Calculated properties

When Co1 In1 Ni1 Sb1 (Pmma) ((100) in-plane biaxial strain of +1.5%) is calculated with DFT-HSE06 (remark: doubtful: the cells may be in different spin or electronic states, so their differences needn't come from the stated change), the density of electronic states g(E) within roughly 0.2 eV on either side of the Fermi level is 0.318 states/eV per atom, the spin polarisation of the electronic states near the Fermi level is 6.40 % and the largest local spin magnetic moment μ_spin is 1.644 μ_B.